Computed values

| formula | system | method | remark | thermodynamic transition level ε(+1/0) relative to the valence band maximum of amorphous InGaZnO4 [eV] |
|---|---|---|---|---|
| indium substituting for silicon near the interface of amorphous SiO2 on amorphous InGaZnO4 | 4-coordinated site (all O) in amorphous SiO2, 0.3 Å away from interface 2 | HISS | one site in one model; involves a charge at which the stack's own anions bond to each other; the same calculation in HSE06 missed its lab check | 0.89 |